compound	space group	system	theory	remark	result
monoclinic ZrO2	P2_1/c	As-for-O substitution (As_O), charge +2, spin 1/2, on the O site with 3 Zr at a mean 2.09 Å, about C1 symmetry, nucleus: As with 1 O at 1.90 Å and 3 Zr at 2.58 to 2.86 Å, part of the defect and with the most spin	HSE06 hybrid DFT	this charge is never the stable one; the isotropic part lacks core polarization; in a test radical the isotropic part was over 25% off the all-electron value	arsenic-75 hyperfine tensor eigenvalue with the smallest absolute value -32.9 MHz; ⁷⁵As A-tensor principal value (second largest in magnitude) -46.9 MHz; largest-magnitude principal value of the ⁷⁵As hyperfine tensor 591 MHz
pristine Mo(110)	-	surface Mo atom (bonded to 10 Mo, and to Mo of the adsorbate; level with the adsorbate-free surface's top heavy atom) beside reacted MoF6 (split into F4Mo (on Mo) and 2 × F (on Mo)), coverage 0.89 per nm²	PBEsol ΔSCF on r2SCAN+rVV10 geometries	its lab check passed, but had no case like this; other products may be lower	binding energy of the Mo 3d5/2 photoemission line (zero at the Fermi level, calibrated using one measured line) 227.57 eV; XPS chemical shift of Mo 3d5/2 from the substrate component -0.32 eV
Cl/Cu(111) with 1.5 Cl atoms nm⁻² adsorbed on the originally clean surface	-	removal of one surface atom as CuCl(g), 0.66 nm² cell	rev-vdW-DF2//r2SCAN+rVV10	not checked against measurements; an upper bound	energy required for removal at the least strongly held site found, any ligands being taken from the surface 3.95 eV
amorphous MoO3 with an OH density of 4.1 nm⁻², as a model of native Mo oxide	-	reaction OH* + H2 → H* + H2O, 1.46 nm² cell	HSE06-D3(BJ)//r2SCAN+rVV10	not checked against measurements; one patch of a glass that a learned potential made; other bonds change too	reaction energy to the fully separated products, referenced to the separated reactants 1.99 eV; by-product desorption energy 0.95 eV
monoclinic HfO2	-	H–N complex (H_i–N_i), net spin 1 μB at charge -1 and 0 μB at charge -2, in a metastable form at charge -2	DD-r2SCAN	one charge is never the lowest (negative U); the same atoms are lower as another defect; the host also self-traps holes; such values missed their lab check	classical (Franck-Condon) emission energy for radiative hole capture at charge -2 1.72 eV; vertical photoionization energy for hole emission from charge state -1 5.11 eV
the reaction Ti(CH3)2(Cp)* → Ti(CH3)(Cp)* + CH3* on Si-terminated C49-TiSi2(021) (axes a < c < b)	-	-	optB88-vdW//rev-vdW-DF2	the same calculation in rev-vdW-DF2 missed its lab check	forward barrier Ea,fwd, referenced to the adsorbed reactant 0.61 eV
bare cubic TaN(100), distorted	-	surface Ta atom (bonded to 5 N, and to Cl of the adsorbate; 0.6 Å below the adsorbate-free surface's top heavy atom; one of 4 alike) beside reacted SiCl4 (split into Si (on N) and 4 × Cl (on Ta)), coverage 0.65 per nm²	r2SCAN+rVV10	the thin slab distorts; the surface is metastable, as it has a lower form; other products may be lower	length of the shortest tantalum–nitrogen bond 2.25 angstrom; longest Ta–N bond 2.31 angstrom; substrate–adsorbate bond distance d(Ta–Cl) 2.47 angstrom
reaction Ru(EtCp)(dmpd)* → Ru(cyclo[C(CHCH3)CHCHCHCH])(dmpd)* + H* on Ru(0001) precovered with 1.3 dmpd per nm²	-	1.59 nm² cell, dmpd: 2,4-dimethylpentadienyl	rev-vdW-DF2	this method missed its lab check on clean surfaces' barriers; it binds differently on the clean surface	TS energy shift, covered minus clean surface, gas-referenced 0.55 eV
t-phase ZrO2 (space group P42/nmc) with 6.25 cation% Ge	-	clamped to the polar phase's (111) plane at -1% biaxial strain, in its own lowest orientation, one quasi-random Zr30Ge2O64 cell	DFT-LDA	the same calculation in r2SCAN+rVV10 missed its lab check; functionals disagree widely	tr(ε^S)/3 (static, relative) 34.0; static ε^S33 in the film frame, fourfold axis at ~55° to the film normal 37.9; lowest principal static dielectric constant at constant strain 22.2; intermediate principal clamped static permittivity ε^S 34.2; ε_max^S (static, largest principal value) 45.7
Si	-	N on a lattice site (N_Si), charge 0, C3v symmetry, local vibrational mode: the only one, 2-fold degenerate	r2SCAN meta-GGA	-	fractional contribution of the defect's nitrogen atom to the kinetic energy of the mode 0.78; fraction of the mode's kinetic energy on a Si atom 1.84 Å from the defect's N atom (larger fraction of 2 such atoms) 0.07; lower of the kinetic energy distribution (KED) fractions for the 2 silicon atoms 1.84 Å from the defect's nitrogen 0.07; fraction of the mode's kinetic energy on a Si atom 1.85 Å from the defect's N atom 0.07
CaRh6As4	P-6m2	r2SCAN structure	HSE06 + Boltzmann transport with a constant mean free path	the same calculation in r2SCAN missed its lab check	normal Hall coefficient at 295 K (low field along a, negative for n-type conduction) -0.554 ×10⁻¹⁰ m³/C; low-field ordinary RH (295 K, H ∥ c) 3.22 ×10⁻¹⁰ m³/C; direction-averaged ordinary low-field Hall coefficient RH at 295 K (negative for electrons) 0.705 ×10⁻¹⁰ m³/C
the gas-phase protolysis TaI5 + HCl → TaClI4 + HI	-	-	ωB97X-D3(BJ)	-	interatomic distance R(Ta-Cl) of the newly created bond in the first product 2.31 angstrom; Mayer bond order of the first product's new tantalum–chlorine bond 1.17; Hirshfeld partial charge on the Ta atom of the first product 0.38 e; r_H–I (new bond in product 2) 1.61 angstrom; Mayer bond order between the newly bonded H and I atoms in the second product 0.99